DFT results

Crystal  System  Method  Remark  Result
Si₀.₅Ge₀.₅(100) bearing OH at every dimer Si and H at every dimer Ge, on alternate sides of the dimer row  reaction O-H* + TiCl4 → O-TiCl3* + HCl (first ligand exchange), in-plane supercell area 1.22 nm²  transition-state theory on HSE06-D3(BJ)//r2SCAN+rVV10 with a ωB97M-V cluster correction  r2SCAN+rVV10 missed its lab check on barriers; one random arrangement of the alloy  base-10 logarithm of the per-site rate (s⁻¹, per free site) of barrier crossing from the gas at 1 Torr and 300 °C 4.5; base-10 logarithm of the per-site rate (s⁻¹, per free site) of barrier crossing from the gas at 1 Torr and 400 °C 4.0; log k (base 10, s⁻¹) referenced to the adsorbed state, T = 100 °C 5.4; log k (base 10, s⁻¹) referenced to the adsorbed state, T = 200 °C 7.0; log k (base 10, s⁻¹) referenced to the adsorbed state, T = 300 °C 8.1; log k (base 10, s⁻¹) referenced to the adsorbed state, T = 400 °C 8.8
amorphous HfO₂ with 6.7 × 10¹⁴ OH groups/cm²  reaction O-AlMeCl* + H2O → O-AlCl(OH)* + CH4 (co-reactant's ligand exchange; following O-H* + AlMe2Cl → O-AlMeCl* + CH4; the grafted Al is bonded to one O and one OH of the surface), A_cell = 1.19 nm²  transition-state theory on rev-vdW-DF2//r2SCAN+rVV10  r2SCAN+rVV10 missed its lab check on barriers; one patch of a glass that a learned potential made; the barrier may be largely the molecule's release from another site  log10 reaction rate (s⁻¹ per free site, from the gas, 1 Torr, 100 °C) -1.6; log10 reaction rate (s⁻¹ per free site, from the gas, 1 Torr, 200 °C) -1.0; log10 reaction rate (s⁻¹ per free site, from the gas, 1 Torr, 300 °C) -0.6; log10 reaction rate (s⁻¹ per free site, from the gas, 1 Torr, 400 °C) -0.3; decadic logarithm of the unimolecular rate constant (s⁻¹) for reaction of the adsorbed complex at 100 °C 0.4; decadic logarithm of the unimolecular rate constant (s⁻¹) for reaction of the adsorbed complex at 200 °C 2.8
α-cristobalite SiO2(101) with 4.9 single silanols per nm²  reaction La-O-H* + InMe3 → La-O-InMe2* + CH4 (next cycle's ligand exchange; following O-H* + LaCp3 → O-La(C5H5)2* + CpH and then O-La(C5H5)2* + H2O → O-La(C5H5)(OH)* + CpH and then O-La(C5H5)(OH)* + H2O → O-La(OH)2* + CpH; the grafted La is bonded to two O and two OH of the surface), 1.63 nm² cell  transition-state theory on RPBE//r2SCAN+rVV10  r2SCAN+rVV10 missed its lab check on barriers; a higher saddle may lie on the way; the reference surface relaxed to a lower form; the starting fragment isn't quite the equation's  log10 reaction rate (s⁻¹ per free site, from the gas, 1 Torr, 200 °C) -5.4; log10 reaction rate (s⁻¹ per free site, from the gas, 1 Torr, 300 °C) -4.4; log10 reaction rate (s⁻¹ per free site, from the gas, 1 Torr, 400 °C) -3.7
Ge(100)-(2×1), with one Br on each dimer atom  etch step (*Ge)2GeBr2 + HBr(g) → (*Ge)GeBr3 + *GeH (HBr breaking the Ge-Ge back bond; once the site has reacted with 1 HBr), 1.28 nm² cell  transition-state theory on rev-vdW-DF2//r2SCAN+rVV10  r2SCAN+rVV10 missed its lab check on barriers; a higher saddle may lie on the way; includes the strain of a crowded layer  log10 reaction rate (s⁻¹ per free site, from gas, 1 Torr, 25 °C) -15.7; log10 reaction rate (s⁻¹ per free site, from gas, 1 Torr, 250 °C) -7.9; log10 reaction rate (s⁻¹ per free site, from gas, 1 Torr, 600 °C) -3.6; decadic logarithm of the barrier-crossing rate constant in s⁻¹ from the adsorbed state at 25 °C -9.9; decadic logarithm of the barrier-crossing rate constant in s⁻¹ from the adsorbed state at 250 °C -0.7
AlN (101̄0) facet with one Al–NH₂ bond per top Al and one N–H bond per top N  reaction N-AlMeCl* + NH2 → N-AlCl(NH2)* + Me (ligand's substitution by a radical; following N-H* + AlMe2Cl → N-AlMeCl* + CH4; the grafted Al is bonded to one N and one NH2 of the surface), A_cell = 0.93 nm²  transition-state theory on r2SCAN+rVV10  not checked against measurements  log10 reaction rate (s⁻¹ per free site, from the gas, 1 Torr, 100 °C) -7.8; log10 reaction rate (s⁻¹ per free site, from the gas, 1 Torr, 200 °C) -5.6; log10 reaction rate (s⁻¹ per free site, from the gas, 1 Torr, 300 °C) -4.2; log10 reaction rate (s⁻¹ per free site, from the gas, 1 Torr, 400 °C) -3.1; decadic logarithm of the unimolecular rate constant (s⁻¹) for reaction of the adsorbed complex at 100 °C -2.2; decadic logarithm of the unimolecular rate constant (s⁻¹) for reaction of the adsorbed complex at 200 °C 0.4
bare GaSb(110)  etch step *SbH + HCl(g) → Cl (on 1 Ga) + *SbH-H (HCl splitting its H-Cl bond; once the site has reacted with 1 HCl), 1.58 nm² cell  transition-state theory on RPBE//r2SCAN+rVV10  not checked against measurements  log10 reaction rate (s⁻¹ per free site, from gas, 1 Torr, 25 °C) -5.7; log10 reaction rate (s⁻¹ per free site, from gas, 1 Torr, 250 °C) -1.9; log10 reaction rate (s⁻¹ per free site, from gas, 1 Torr, 600 °C) 0.2
β-Si3N4(0001) with 6.0 F and 6.0 NH per nm²  ligand transfer F* + In(CH3)3 → CH3* + InF(CH3)2, which hands CH3 to a top Si atom (originally bonded to 3 N and 1 F), 1.50 nm² cell  transition-state theory on RPBE//r2SCAN+rVV10  r2SCAN+rVV10 missed its lab check on barriers; a higher saddle may lie on the way  log10 of the rate per empty site in s⁻¹ for gas-phase reactant at 1 Torr crossing the barrier at 150 °C -31.6; log10 of the rate per empty site in s⁻¹ for gas-phase reactant at 1 Torr crossing the barrier at 250 °C -25.8; log10 of the rate per empty site in s⁻¹ for gas-phase reactant at 1 Torr crossing the barrier at 350 °C -21.9
otherwise adsorbate-free GaN(101̄0) surface  reaction GeH4(g) + NH2* → NH(GeH3)* + H2(g) (exchange with a surface group; the two bonds swap partners) at a surface Ga atom, H* on an N next to the site, 1.32 nm² cell  transition-state theory on rev-vdW-DF2//r2SCAN+rVV10  not checked against measurements  base-10 logarithm of the per-site rate (s⁻¹, per free site) of barrier crossing from the gas at 1 Torr and 700 °C 2.1; base-10 logarithm of the per-site rate (s⁻¹, per free site) of barrier crossing from the gas at 1 Torr and 900 °C 2.2; base-10 logarithm of the per-site rate (s⁻¹, per free site) of barrier crossing from the gas at 1 Torr and 1100 °C 2.2; log10 k (s⁻¹) for barrier crossing starting from an intermediate, 700 °C 8.6; log10 k (s⁻¹) for barrier crossing starting from an intermediate, 900 °C 9.4; log10 k (s⁻¹) for barrier crossing starting from an intermediate, 1100 °C 10.0
zinc-blende ZnS(110) with 1 ML H₂S relative to surface Zn, 1/3 ML of it dissociated into SH and H  reaction S-H* + Si2Cl6 → S-Si(SiCl3)Cl2* + HCl (first ligand exchange; SiCl3 = trichlorosilyl), in-plane supercell area 1.22 nm²  transition-state theory on HSE06-D3(BJ)//r2SCAN+rVV10  r2SCAN+rVV10 missed its lab check on barriers; the reference surface relaxed to a lower form  base-10 logarithm of the per-site rate (s⁻¹, per free site) of barrier crossing from the gas at 1 Torr and 100 °C -1.2; base-10 logarithm of the per-site rate (s⁻¹, per free site) of barrier crossing from the gas at 1 Torr and 200 °C -1.1; base-10 logarithm of the per-site rate (s⁻¹, per free site) of barrier crossing from the gas at 1 Torr and 300 °C -1.0; base-10 logarithm of the per-site rate (s⁻¹, per free site) of barrier crossing from the gas at 1 Torr and 400 °C -0.9; log k (base 10, s⁻¹) referenced to the adsorbed state, T = 100 °C 3.5; log k (base 10, s⁻¹) referenced to the adsorbed state, T = 200 °C 5.2
clean (110)-oriented GaAs surface  reaction GaCl3(g) → GaCl2* + Cl* (dissociative adsorption; GaCl2 goes to the Ga atom and Cl to the As atom) at two top atoms that face each other across a trough (bare Ga and bare As), in-plane supercell area 1.35 nm²  transition-state theory on rev-vdW-DF2//r2SCAN+rVV10  r2SCAN+rVV10 missed its lab check on barriers; a higher saddle may lie on the way  base-10 logarithm of the per-site rate (s⁻¹, per free site) of barrier crossing from the gas at 1 Torr and 550 °C 1.1; base-10 logarithm of the per-site rate (s⁻¹, per free site) of barrier crossing from the gas at 1 Torr and 700 °C 1.3; log k (base 10, s⁻¹) referenced to the adsorbed state, T = 400 °C -1.4; log k (base 10, s⁻¹) referenced to the adsorbed state, T = 550 °C 1.3; log k (base 10, s⁻¹) referenced to the adsorbed state, T = 700 °C 3.2
otherwise H-covered 4H-SiC(0001) with bilayer steps  reaction CH3Cl(g) → CH3* + Cl* (dissociative adsorption) at two neighbouring atoms of a step's edge (bare C and bare C), 2.62 nm² cell  transition-state theory on HSE06-D3(BJ)//r2SCAN+rVV10  r2SCAN+rVV10 missed its lab check on barriers; a higher saddle may lie on the way; a spin crossing wasn't calculated  base-10 logarithm of the per-site rate (s⁻¹, per free site) of barrier crossing from the gas at 1 Torr and 1100 °C -1.2; base-10 logarithm of the per-site rate (s⁻¹, per free site) of barrier crossing from the gas at 1 Torr and 1350 °C -0.5; base-10 logarithm of the per-site rate (s⁻¹, per free site) of barrier crossing from the gas at 1 Torr and 1600 °C 0.1
clean Nb(110)  etch step CHF3(g) → CHF (on 4 Nb) + 2 F (each on 3 Nb) (CHF3 breaking its C-F bond), 1.23 nm² slab cell  transition-state theory on r2SCAN+rVV10  not checked against measurements  log10 of the rate per empty site in s⁻¹ for gas-phase reactant at 1 Torr crossing the barrier at 25 °C -3.9; log10 of the rate per empty site in s⁻¹ for gas-phase reactant at 1 Torr crossing the barrier at 250 °C -1.0; log10 of the rate per empty site in s⁻¹ for gas-phase reactant at 1 Torr crossing the barrier at 600 °C 0.8; common logarithm of the elementary-step rate constant in s⁻¹ at 25 °C, referenced to the adsorbed state 3.2; common logarithm of the elementary-step rate constant in s⁻¹ at 250 °C, referenced to the adsorbed state 7.2
H-terminated Si(110) except at the reaction site  reaction SiH2Cl2(g) → SiHCl2* + H* (dissociative adsorption) at two top atoms that face each other across a trough (bare Si and bare Si), in-plane supercell area 1.25 nm²  transition-state theory on RPBE//r2SCAN+rVV10  r2SCAN+rVV10 missed its lab check on barriers; a barrierless path may exist  base-10 logarithm of the per-site rate (s⁻¹, per free site) of barrier crossing from the gas at 1 Torr and 400 °C -1.7; base-10 logarithm of the per-site rate (s⁻¹, per free site) of barrier crossing from the gas at 1 Torr and 600 °C -0.8; base-10 logarithm of the per-site rate (s⁻¹, per free site) of barrier crossing from the gas at 1 Torr and 800 °C -0.2; base-10 logarithm of the per-site rate (s⁻¹, per free site) of barrier crossing from the gas at 1 Torr and 1000 °C 0.2
unmodified (101̄0) surface of B4-type (wurtzite) ZnO  ligand transfer O* + SOF2 → O-SOF* + F*, which hands F to a top Zn atom (originally bonded to 3 O), 1.34 nm² slab cell  transition-state theory on rev-vdW-DF2//r2SCAN+rVV10  not checked against measurements  log10 of the rate per empty site in s⁻¹ for gas-phase reactant at 1 Torr crossing the barrier at 150 °C 3.8; log10 of the rate per empty site in s⁻¹ for gas-phase reactant at 1 Torr crossing the barrier at 250 °C 3.1; log10 of the rate per empty site in s⁻¹ for gas-phase reactant at 1 Torr crossing the barrier at 350 °C 2.7; common logarithm of the elementary-step rate constant in s⁻¹ at 150 °C, referenced to the adsorbed state 7.3; common logarithm of the elementary-step rate constant in s⁻¹ at 250 °C, referenced to the adsorbed state 8.2; common logarithm of the elementary-step rate constant in s⁻¹ at 350 °C, referenced to the adsorbed state 8.8
otherwise clean (2×4)-reconstructed (001) surface of InP with mixed dimers  reaction H2(g) + Cl* → H* + HCl(g) (exchange with a surface group; the molecule's H atom bonds to the surface group's Cl atom, and the rest of the molecule stays on the surface) at a surface In atom, H* on an P next to the site, 2.77 nm² cell  transition-state theory on r2SCAN+rVV10  not checked against measurements  base-10 logarithm of the per-site rate (s⁻¹, per free site) of barrier crossing from the gas at 1 Torr and 400 °C -5.9; base-10 logarithm of the per-site rate (s⁻¹, per free site) of barrier crossing from the gas at 1 Torr and 550 °C -4.1; base-10 logarithm of the per-site rate (s⁻¹, per free site) of barrier crossing from the gas at 1 Torr and 700 °C -2.8
1L h-BN  reaction H2O → OH* + H* (dissociative adsorption), A_cell = 1.35 nm²  transition-state theory on r2SCAN+rVV10  this method missed its lab check on barriers  log10 reaction rate (s⁻¹ per free site, from the gas, 1 Torr, 100 °C) -16.4; log10 reaction rate (s⁻¹ per free site, from the gas, 1 Torr, 200 °C) -12.5; log10 reaction rate (s⁻¹ per free site, from the gas, 1 Torr, 300 °C) -10.0; log10 reaction rate (s⁻¹ per free site, from the gas, 1 Torr, 400 °C) -8.3; decadic logarithm of the unimolecular rate constant (s⁻¹) for reaction of the adsorbed complex at 100 °C -9.7